DFT results

With AM05, we obtain for scandium-site cobalt in B1 ScSe (substituted fraction x = 1/16) (remark: doubtful: it includes the strain energy of another functional's geometry) an energy of substitution of 1.75 eV.
Calculations on Sn substituting for Zn in Mg6ZnAl (C2/m) (1 in 4) with PET-MAD-S 1.6 (machine-learned potential) yield an energy of substitution of -0.02 eV.
Calculations on germanium-site silicon in La3GeSe2 (#12) (substituted fraction x = 1/5) with HSE yield an energy of substitution of 0.41 eV.
With PET-MAD-S 1.6 (machine-learned potential), we obtain for aluminum-site cadmium (5-fold site) in Al2Ag2Y (#67) (substituted fraction x = 1/12) an energy of substitution of 0.59 eV.
Calculations on manganese-site ruthenium (site 2 of 2) in gamma-MnP4 (substituted fraction x = 1/8) with GGA-PBEsol yield an energy of substitution of 0.34 eV.
With r²SCAN, we obtain for Mg substituting for In in PdCu4In (F-43m) (1 in 4) an energy of substitution of -0.31 eV.
With HSE, we obtain for silicon-site gallium (site 2 of 2) in TiW2Si2C5 (#156) (substituted fraction x = 1/8) an energy of substitution of 0.71 eV.
Calculations on Zn substituting for Al (next to 6 Ni) in Pt2Ni2Cu2Al9 (P-3m1) (1 in 27) with HSE yield an energy of substitution of 0.86 eV.
With DFT-LDA, we obtain for mercury-site antimony in HgIn4SeTe2 (#10) (substituted fraction x = 1/4) an energy of substitution of 0.08 eV.
With DFT-LDA, we obtain for Ge substituting for Al (next to 9 Al and 3 Cr) in Cr5Al8 (R3m) (1 in 16) (remark: doubtful: it includes the strain energy of another functional's geometry) an energy of substitution of 0.41 eV.
Calculations on iron-site palladium (8-fold site) in Al2Fe3Si3 (#2) (substituted fraction x = 1/12) with MACE-MPA-0 (machine-learned potential) yield an energy of substitution of 0.26 eV.
Calculations on tellurium-site bismuth (site 1 of 4) in GaAuTe2 (#1) (substituted fraction x = 1/12) with DFT-LDA (remark: doubtful: it includes the strain energy of another functional's geometry) yield an energy of substitution of 0.48 eV.